Relaxed structures from a DFT study of Au on Ge's site at the 30° Shockley partial in Ge (Fd-3m)

They can include metastable forms and reference structures, such as a clean host or a free molecule. Learned potentials proposed many of the starting structures, and made any amorphous part.

The defect in the dipole's cell (AuGe575, charge +1), relaxed in r2SCAN:
576
Lattice="21.4749 -19.7064 0.976 20.3655 19.7064 -0.8394 0 0 16.0607" pbc="T T T"
Ge 12.513 9.419 -0.326
Ge 28.773 10.248 -0.294
Ge 17.221 6.144 -0.161
Ge 26.492 6.965 -0.199
Ge 19.522 9.418 -0.153
Ge 26.47 9.415 -0.208
Ge 14.852 10.23 -0.211
Ge 21.842 10.235 -0.153
Ge 14.88 12.701 -0.186
Ge 24.166 13.515 -0.154
Ge 21.94 2.861 -0.051
Ge 17.277 3.684 -0.091
Ge 24.243 3.685 -0.081
Ge 24.186 6.141 -0.141
Ge 19.543 6.957 -0.136
Ge 21.851 12.695 -0.123
Ge 17.217 13.515 -0.128
Ge 24.204 15.973 -0.084
Ge 17.282 15.978 -0.047
Ge 19.619 16.808 -0.03
Ge 19.749 -0.416 0.093
Ge 15.198 0.403 0.078
Ge 22.048 0.404 0.071
Ge 19.894 -2.874 0.201
Ge 12.933 -0.43 0.155
Ge 12.971 -2.903 0.287
Ge 26.885 -2.875 0.29
Ge 29.335 -6.953 0.45
Ge 10.748 -6.305 0.454
Ge 10.74 -3.896 0.455
Ge 8.41 -7.025 0.573
Ge 31.681 -6.143 0.581
Ge 31.71 -3.67 0.557
Ge 6.141 -2.893 0.693
Ge 34.055 -2.861 0.903
Ge 6.203 -0.408 0.869
Ge 3.947 0.433 0.967
Ge 41.285 -0.424 1.097
Ge 38.994 0.413 1.155
Ge 4.23 2.89 1.199
Ge 34.239 -0.402 1.327
Ge 6.599 3.691 1.28
Ge 6.646 6.157 1.372
Ge 34.55 3.753 1.475
Ge 34.58 6.194 1.526
Ge 8.995 6.938 1.588
Ge 29.958 6.986 1.644
Ge 32.245 2.972 1.681
Ge 29.944 9.432 1.677
Ge 11.352 10.247 1.665
Ge 9.597 -0.654 1.791
Ge 11.431 2.81 1.756
Ge 13.752 3.668 1.837
Ge 27.713 3.67 1.824
Ge 13.709 6.135 1.754
Ge 27.666 6.133 1.785
Ge 16.038 6.954 1.831
Ge 16.027 9.42 1.81
Ge 25.311 10.23 1.808
Ge 25.311 12.681 1.834
Ge 18.455 2.861 1.942
Ge 25.41 2.864 1.93
Ge 20.767 3.679 1.945
Ge 20.709 6.138 1.881
Ge 23.022 6.956 1.866
Ge 22.999 9.412 1.851
Ge 18.355 10.235 1.852
Ge 18.374 12.699 1.883
Ge 20.698 13.519 1.894
Ge 23.074 16.811 1.946
Ge 30.044 -0.418 1.996
Ge 20.754 15.979 1.971
Ge 16.285 -0.421 2.139
Ge 23.213 -0.422 2.093
Ge 11.747 0.382 2.136
Ge 18.585 0.405 2.099
Ge 25.493 0.41 2.076
Ge 18.756 -16.82 2.182
Ge 21.079 -15.987 2.163
Ge 21.137 -13.527 2.246
Ge 21.07 -3.693 2.22
Ge 16.424 -2.88 2.231
Ge 23.382 -2.876 2.23
Ge 16.521 -12.696 2.298
Ge 23.463 -12.708 2.265
Ge 16.525 -10.243 2.329
Ge 23.482 -10.246 2.302
Ge 18.837 -9.424 2.294
Ge 18.815 -6.968 2.284
Ge 25.801 -6.969 2.337
Ge 14.174 -6.172 2.345
Ge 21.128 -6.15 2.277
Ge 14.129 -3.714 2.293
Ge 28.087 -3.684 2.344
Ge 32.203 0.617 2.332
Ge 11.896 -9.472 2.445
Ge 25.811 -9.432 2.354
Ge 28.13 -6.149 2.426
Ge 9.582 -3.011 2.429
Ge 30.414 -2.832 2.442
Ge 30.493 -10.282 2.525
Ge 11.882 -7.03 2.472
Ge 32.854 -6.982 2.612
Ge 7.254 -6.218 2.6
Ge 7.276 -3.778 2.646
Ge 35.197 -6.177 2.793
Ge 7.576 0.378 2.796
Ge 35.255 -3.709 2.886
Ge 37.614 -2.902 2.948
Ge 2.831 -0.422 2.964
Ge 0.545 0.419 3.023
Ge 37.884 -0.44 3.158
Ge 35.62 0.392 3.246
Ge 7.797 2.825 3.27
Ge 35.692 2.877 3.431
Ge 10.173 6.08 3.632
Ge 33.427 7.003 3.553
Ge 10.169 3.583 3.689
Ge 31.094 3.87 3.658
Ge 31.09 6.279 3.67
Ge 12.51 6.93 3.738
Ge 12.516 9.412 3.7
Ge 28.789 10.232 3.714
Ge 28.862 2.877 3.841
Ge 26.505 6.96 3.802
Ge 26.478 9.415 3.798
Ge 14.852 10.232 3.808
Ge 14.877 12.705 3.838
Ge 14.946 2.853 3.889
Ge 17.269 3.676 3.928
Ge 24.248 3.687 3.933
Ge 17.214 6.138 3.856
Ge 24.195 6.142 3.871
Ge 19.537 6.955 3.88
Ge 19.521 9.417 3.861
Ge 21.841 10.236 3.861
Ge 21.857 12.698 3.889
Ge 17.214 13.514 3.895
Ge 24.174 13.521 3.856
Ge 24.225 15.98 3.924
Ge 28.9 0.404 3.998
Ge 21.945 2.862 3.964
Ge 17.275 15.977 3.982
Ge 19.608 16.808 3.993
Ge 19.777 -0.416 4.106
Ge 26.632 -0.418 4.104
Ge 15.075 0.399 4.129
Ge 22.067 0.406 4.091
Ge 22.216 -16.815 4.165
Ge 17.628 -15.984 4.212
Ge 24.556 -15.984 4.19
Ge 17.596 -3.697 4.24
Ge 19.899 -2.873 4.217
Ge 12.766 -0.456 4.235
Ge 17.67 -13.526 4.288
Ge 24.619 -13.523 4.276
Ge 19.985 -12.703 4.262
Ge 26.958 -12.712 4.346
Ge 19.996 -10.243 4.299
Ge 15.368 -9.428 4.346
Ge 22.315 -9.426 4.306
Ge 15.347 -6.975 4.342
Ge 22.297 -6.967 4.295
Ge 17.653 -6.153 4.293
Ge 24.619 -6.154 4.328
Ge 24.563 -3.695 4.263
Ge 12.973 -2.905 4.31
Ge 26.878 -2.867 4.311
Ge 13.068 -10.27 4.423
Ge 26.987 -10.243 4.376
Ge 29.326 -9.432 4.503
Ge 29.336 -6.948 4.46
Ge 10.702 -6.178 4.477
Ge 10.684 -3.713 4.486
Ge 31.685 -3.606 4.513
Ge 8.407 -7.025 4.587
Ge 31.676 -6.1 4.564
Ge 6.185 -2.924 4.699
Ge 6.4 -0.457 4.816
Ge 34.078 -2.864 4.882
Ge 4.098 0.411 4.932
Ge 32.298 0.625 4.907
Ge 34.444 -0.426 5.232
Ge 41.233 -0.425 5.154
Ge 38.947 0.415 5.222
Ge 4.253 2.88 5.203
Ge 6.614 3.683 5.276
Ge 6.655 6.153 5.378
Ge 34.582 3.771 5.456
Ge 34.592 6.209 5.536
Ge 32.286 2.983 5.568
Ge 9 6.941 5.598
Ge 29.951 7.02 5.713
Ge 29.942 9.456 5.72
Ge 11.344 10.273 5.673
Ge 11.399 2.792 5.787
Ge 27.703 3.706 5.845
Ge 13.698 6.12 5.777
Ge 27.658 6.161 5.809
Ge 16.03 6.945 5.848
Ge 16.026 9.412 5.824
Ge 25.308 10.233 5.814
Ge 25.305 12.681 5.849
Ge 30.259 -0.368 5.927
Ge 25.41 2.869 5.948
Ge 13.734 3.648 5.86
Ge 20.712 6.14 5.893
Ge 23.024 6.957 5.878
Ge 22.999 9.413 5.863
Ge 18.355 10.229 5.867
Ge 18.38 12.693 5.896
Ge 20.704 13.516 5.906
Ge 18.46 2.863 5.955
Ge 20.77 3.682 5.958
Ge 20.765 15.977 5.979
Ge 23.087 16.811 5.953
Ge 16.322 -0.421 6.112
Ge 23.22 -0.417 6.122
Ge 18.612 0.408 6.093
Ge 25.509 0.413 6.103
Ge 18.753 -16.817 6.206
Ge 21.076 -15.982 6.186
Ge 21.071 -3.689 6.24
Ge 16.431 -2.879 6.24
Ge 21.136 -13.521 6.265
Ge 16.531 -12.685 6.308
Ge 23.461 -12.698 6.283
Ge 16.53 -10.234 6.345
Ge 23.486 -10.236 6.318
Ge 18.841 -9.418 6.311
Ge 18.817 -6.962 6.305
Ge 21.13 -6.146 6.297
Ge 14.137 -3.714 6.315
Ge 23.383 -2.872 6.251
Ge 11.573 0.356 6.259
Ge 11.899 -9.466 6.435
Ge 25.816 -9.42 6.371
Ge 11.889 -7.028 6.437
Ge 25.812 -6.954 6.352
Ge 14.182 -6.17 6.354
Ge 28.144 -6.129 6.437
Ge 28.108 -3.656 6.357
Ge 30.443 -2.799 6.437
Ge 30.493 -10.278 6.539
Ge 32.835 -6.944 6.618
Ge 7.248 -6.225 6.621
Ge 9.549 -3 6.577
Ge 7.254 -3.787 6.695
Ge 35.184 -6.165 6.812
Ge 35.228 -3.695 6.908
Ge 2.901 -0.421 6.925
Ge 7.39 0.416 6.921
Ge 37.588 -2.89 6.968
Ge 0.615 0.42 6.996
Ge 37.763 -0.419 7.214
Ge 9.526 -0.647 7.253
Ge 35.467 0.446 7.314
Ge 7.761 2.849 7.305
Ge 35.658 2.915 7.453
Ge 31.152 3.72 7.647
Ge 33.435 7.013 7.567
Ge 10.15 3.593 7.712
Ge 10.163 6.087 7.651
Ge 31.136 6.177 7.671
Ge 12.51 9.425 7.707
Ge 28.774 10.253 7.736
Ge 28.866 2.903 7.846
Ge 12.502 6.939 7.751
Ge 26.485 6.989 7.811
Ge 26.466 9.432 7.81
Ge 14.851 10.232 7.819
Ge 14.879 12.702 7.844
Ge 29.068 0.455 7.941
Ge 14.961 2.852 7.902
Ge 17.276 3.684 7.942
Ge 24.243 3.688 7.947
Ge 17.222 6.144 7.871
Ge 24.187 6.145 7.887
Ge 19.543 6.958 7.895
Ge 19.524 9.418 7.879
Ge 21.843 10.235 7.877
Ge 21.852 12.696 7.908
Ge 17.217 13.514 7.902
Ge 24.167 13.514 7.876
Ge 24.205 15.973 7.947
Ge 21.941 2.863 7.979
Ge 17.283 15.977 7.982
Ge 19.621 16.809 7.999
Ge 19.758 -0.414 8.133
Ge 26.765 -0.399 8.077
Ge 15.194 0.402 8.113
Ge 22.063 0.407 8.117
Ge 22.235 -16.814 8.173
Ge 17.614 -15.982 8.232
Ge 24.572 -15.984 8.194
Ge 19.902 -2.87 8.238
Ge 12.93 -0.43 8.188
Ge 17.666 -13.521 8.305
Ge 24.627 -13.522 8.285
Ge 19.984 -12.7 8.28
Ge 20.001 -10.239 8.315
Ge 22.321 -9.419 8.323
Ge 22.309 -6.958 8.311
Ge 17.648 -6.147 8.311
Ge 24.632 -6.141 8.344
Ge 17.595 -3.689 8.259
Ge 24.582 -3.679 8.279
Ge 12.97 -2.902 8.319
Ge 26.905 -2.852 8.329
Ge 26.967 -12.715 8.356
Ge 13.056 -10.246 8.44
Ge 26.991 -10.242 8.39
Ge 15.367 -9.427 8.363
Ge 15.34 -6.974 8.361
Ge 29.327 -9.424 8.517
Ge 29.333 -6.938 8.479
Ge 10.749 -6.303 8.484
Ge 10.74 -3.895 8.485
Ge 31.662 -3.573 8.548
Ge 8.411 -7.022 8.604
Ge 31.665 -6.075 8.586
Ge 6.142 -2.895 8.724
Ge 34.048 -2.841 8.909
Ge 6.201 -0.408 8.901
Ge 3.945 0.433 8.999
Ge 41.302 -0.425 9.128
Ge 39.017 0.416 9.186
Ge 4.23 2.891 9.231
Ge 34.302 -0.391 9.317
Ge 6.599 3.693 9.311
Ge 6.647 6.161 9.404
Ge 34.569 3.774 9.502
Ge 34.593 6.212 9.556
Ge 8.995 6.946 9.618
Ge 32.257 3.028 9.694
Ge 29.964 7.013 9.687
Ge 29.948 9.45 9.714
Ge 11.344 10.278 9.686
Ge 9.595 -0.654 9.822
Ge 11.431 2.81 9.787
Ge 27.689 3.763 9.828
Ge 13.709 6.136 9.783
Ge 27.656 6.2 9.801
Ge 16.026 9.422 9.84
Ge 25.313 10.228 9.839
Ge 13.751 3.669 9.868
Ge 20.711 6.139 9.912
Ge 16.037 6.957 9.862
Ge 23.025 6.957 9.897
Ge 23.001 9.413 9.881
Ge 18.355 10.236 9.882
Ge 18.372 12.7 9.914
Ge 25.312 12.679 9.865
Ge 20.698 13.519 9.925
Ge 30.093 -0.342 10.042
Ge 18.457 2.863 9.973
Ge 25.42 2.876 9.954
Ge 20.77 3.68 9.976
Ge 20.752 15.98 10.002
Ge 23.074 16.809 9.978
Ge 23.288 -0.405 10.118
Ge 18.586 0.407 10.131
Ge 25.603 0.421 10.093
Ge 18.766 -16.817 10.211
Ge 21.086 -15.983 10.194
Ge 16.286 -0.42 10.171
Ge 11.743 0.382 10.167
Ge 32.277 0.662 10.23
Ge 21.142 -13.522 10.277
Ge 16.533 -12.683 10.328
Ge 23.467 -12.701 10.296
Ge 23.489 -10.237 10.333
Ge 18.846 -9.413 10.325
Ge 18.826 -6.957 10.316
Ge 21.141 -6.138 10.311
Ge 14.131 -3.71 10.324
Ge 21.09 -3.679 10.256
Ge 16.425 -2.877 10.262
Ge 23.41 -2.861 10.272
Ge 16.534 -10.231 10.36
Ge 25.817 -9.419 10.385
Ge 25.814 -6.952 10.371
Ge 14.177 -6.166 10.377
Ge 28.109 -3.655 10.385
Ge 11.901 -9.46 10.478
Ge 11.885 -7.021 10.504
Ge 28.142 -6.125 10.461
Ge 9.581 -3.011 10.46
Ge 30.421 -2.771 10.495
Ge 30.492 -10.272 10.555
Ge 32.838 -6.937 10.63
Ge 7.255 -6.219 10.632
Ge 7.276 -3.779 10.678
Ge 35.191 -6.168 10.816
Ge 7.574 0.378 10.827
Ge 35.241 -3.703 10.903
Ge 37.608 -2.899 10.971
Ge 2.831 -0.424 10.999
Ge 0.545 0.419 11.061
Ge 37.904 -0.442 11.182
Ge 35.64 0.389 11.271
Ge 7.797 2.826 11.3
Ge 35.695 2.872 11.456
Ge 33.439 7.016 11.584
Ge 10.168 3.585 11.719
Ge 31.115 3.888 11.697
Ge 10.173 6.083 11.66
Ge 31.109 6.291 11.705
Ge 12.512 9.424 11.719
Ge 28.841 3.016 11.826
Ge 12.508 6.938 11.762
Ge 26.506 6.967 11.843
Ge 26.477 9.419 11.836
Ge 14.849 10.239 11.836
Ge 28.79 10.233 11.753
Ge 14.947 2.853 11.918
Ge 17.215 6.139 11.886
Ge 24.198 6.142 11.901
Ge 19.538 6.955 11.911
Ge 19.522 9.417 11.892
Ge 21.842 10.235 11.892
Ge 14.869 12.712 11.865
Ge 21.857 12.697 11.92
Ge 17.209 13.517 11.925
Ge 24.176 13.516 11.89
Ge 29.005 0.612 12.036
Ge 21.952 2.864 11.992
Ge 17.27 3.677 11.958
Ge 24.255 3.686 11.963
Ge 17.265 15.981 12.01
Ge 24.225 15.977 11.956
Ge 19.602 16.808 12.023
Ge 19.796 -0.412 12.126
Ge 22.095 0.408 12.106
Ge 22.218 -16.814 12.198
Ge 17.629 -15.984 12.24
Ge 24.557 -15.982 12.222
Ge 19.905 -2.869 12.246
Ge 26.759 -0.365 12.16
Ge 15.072 0.4 12.158
Ge 17.673 -13.525 12.318
Ge 24.621 -13.52 12.307
Ge 19.988 -12.698 12.293
Ge 20.003 -10.236 12.33
Ge 22.324 -9.413 12.337
Ge 22.314 -6.95 12.328
Ge 17.657 -6.149 12.323
Ge 17.601 -3.693 12.269
Ge 24.612 -3.661 12.306
Ge 12.972 -2.904 12.34
Ge 12.764 -0.455 12.265
Ge 26.96 -12.707 12.377
Ge 26.99 -10.235 12.407
Ge 15.374 -9.421 12.378
Ge 15.352 -6.97 12.372
Ge 24.64 -6.128 12.364
Ge 26.945 -2.822 12.373
Ge 13.076 -10.26 12.455
Ge 29.328 -9.42 12.535
Ge 29.344 -6.932 12.498
Ge 10.702 -6.176 12.509
Ge 10.683 -3.712 12.518
Ge 8.407 -7.024 12.622
Ge 31.675 -6.067 12.602
Ge 31.672 -3.558 12.601
Ge 6.184 -2.925 12.73
Ge 32.265 0.509 12.737
Ge 6.399 -0.457 12.848
Ge 34.085 -2.867 12.91
Ge 4.097 0.411 12.965
Ge 34.439 -0.433 13.235
Ge 41.222 -0.425 13.191
Ge 4.253 2.88 13.234
Ge 38.931 0.413 13.263
Ge 6.613 3.683 13.306
Ge 6.655 6.153 13.407
Ge 34.548 3.731 13.476
Ge 32.264 2.859 13.574
Ge 34.579 6.179 13.565
Ge 9 6.941 13.627
Ge 11.346 10.268 13.699
Ge 11.4 2.793 13.816
Ge 13.698 6.123 13.802
Ge 29.957 7.005 13.752
Ge 29.945 9.444 13.756
Ge 13.734 3.651 13.887
Ge 27.708 3.704 13.895
Ge 20.713 6.139 13.924
Ge 27.66 6.157 13.854
Ge 16.03 6.948 13.877
Ge 23.026 6.955 13.908
Ge 16.024 9.415 13.852
Ge 22.999 9.411 13.895
Ge 18.354 10.231 13.896
Ge 25.311 10.225 13.854
Ge 18.377 12.695 13.925
Ge 25.306 12.676 13.886
Ge 20.702 13.516 13.936
Au 30.268 -0.329 13.958
Ge 18.462 2.863 13.984
Ge 25.414 2.869 13.981
Ge 20.773 3.681 13.987
Ge 20.76 15.978 14.009
Ge 23.084 16.81 13.983
Ge 16.325 -0.421 14.135
Ge 23.232 -0.415 14.142
Ge 18.615 0.407 14.111
Ge 25.524 0.412 14.129
Ge 18.748 -16.818 14.238
Ge 21.073 -15.982 14.217
Ge 21.136 -13.52 14.296
Ge 16.52 -12.702 14.339
Ge 23.463 -12.694 14.314
Ge 23.491 -10.229 14.349
Ge 18.837 -9.424 14.342
Ge 18.815 -6.966 14.334
Ge 21.129 -6.147 14.326
Ge 14.136 -3.715 14.344
Ge 21.074 -3.689 14.267
Ge 16.429 -2.879 14.268
Ge 23.387 -2.87 14.279
Ge 11.573 0.357 14.289
Ge 16.525 -10.246 14.375
Ge 25.824 -9.408 14.402
Ge 25.831 -6.936 14.386
Ge 14.181 -6.171 14.384
Ge 28.21 -3.602 14.416
Ge 11.898 -9.469 14.467
Ge 11.888 -7.03 14.468
Ge 28.167 -6.092 14.477
Ge 30.494 -10.279 14.567
Ge 32.836 -6.951 14.644
Ge 9.549 -3 14.608
Ge 30.574 -2.71 14.62
Ge 7.247 -6.224 14.653
Ge 7.253 -3.787 14.727
Ge 35.181 -6.165 14.847
Ge 35.225 -3.695 14.942
Ge 37.581 -2.891 15.002
Ge 2.897 -0.422 14.956
Ge 0.608 0.419 15.029
Ge 7.392 0.416 14.95
Ge 37.718 -0.419 15.25
Ge 9.528 -0.647 15.284
Ge 7.762 2.849 15.334
Ge 35.401 0.437 15.355
Ge 35.637 2.903 15.482
Ge 33.42 6.983 15.594
Ge 10.151 3.591 15.741
Ge 31.14 3.626 15.668
Ge 10.164 6.086 15.68
Ge 31.131 6.108 15.699
Ge 12.503 6.935 15.779
Ge 28.858 2.789 15.872
Ge 14.961 2.853 15.93
Ge 28.948 0.304 15.95
Ge 22.231 -16.815 16.204
Ge 24.568 -15.986 16.224
Ge 26.659 -0.428 16.166
Ge 17.598 -15.992 16.262
Ge 17.658 -13.531 16.336
Ge 24.625 -13.524 16.314
Ge 19.976 -12.708 16.31
Ge 19.995 -10.247 16.344
Ge 22.299 -6.97 16.34
Ge 17.642 -6.155 16.34
Ge 17.589 -3.695 16.286
Ge 24.569 -3.7 16.305
Ge 26.965 -12.72 16.385
Ge 26.989 -10.248 16.419
Ge 15.358 -9.441 16.392
Ge 22.314 -9.428 16.352
Ge 15.334 -6.985 16.389
Ge 24.62 -6.156 16.373
Ge 13.047 -10.268 16.468
Ge 29.325 -9.436 16.548
